Calculated properties

## AlNiCu₂S₄ (space group #5)
DFT-r2SCAN results
max. atomic-sphere spin moment ms: 1.27 μB

## C₁₈H₂₆N₂O₁₄S₂ (space group #2)
r2SCAN+rVV10 results
S quadrupolar coupling constant CQ (absolute value): 4.45 MHz
highest-frequency S NQR line: 2.32 MHz

## Bi₂RhMg₈ (space group #12)
DFT-r2SCAN results
mean Bader charge on magnesium atoms: 1.35 e
mean Bader charge on rhodium atoms: -5.96 e
mean Bader charge on bismuth atoms: -2.41 e

## La2PdPt (space group Amm2)
DFT-r2SCAN results
elastic tensor component C11: 103 GPa
elastic tensor component C12: 66.5 GPa
elastic tensor component C13: 76.8 GPa
elastic tensor component C22: 108 GPa
elastic tensor component C23: 61.5 GPa
elastic tensor component C33: 99.4 GPa

## Rh₂Mg₂Si (space group #127)
DFT-r2SCAN results
modulus of rigidity: 55.4 GPa
E: 145 GPa
Poisson's coefficient ν: 0.31
theoretical density: 5.89 g/cm^3
bulk modulus −V(∂P/∂V): 124 GPa
universal anisotropy index A^U: 1.1

## Cs2CuVCl6 (space group P-3m1)
r2SCAN+U+rVV10 results
effective DOS Nv (T = 300 K): 1.3e+21 cm⁻³
energy offset ΔE to the next same-spin valence band: 0.00 eV
energy offset to the valence-band maximum of the other spin channel: 0.11 eV

## Y2Ir5GeB2 (space group P4/mbm)
DFT-r2SCAN results
absorptive part of the interband relative permittivity at 0.5 eV: 45
absorptive part of the interband relative permittivity at 0.75 eV: 27
absorptive part of the interband relative permittivity at 1 eV: 25
absorptive part of the interband relative permittivity at 1.25 eV: 22
absorptive part of the interband relative permittivity at 1.5 eV: 20
absorptive part of the interband relative permittivity at 2 eV: 18

## NpLaN₂Te (space group #63)
DFT-r2SCAN results
convex hull distance ΔE_hull: 0.0 meV/atom
cohesive energy (E_coh): 5.71 eV/atom
theoretical density: 8.28 g/cm^3
energy of formation including the spin-orbit interaction: -1.701 eV/atom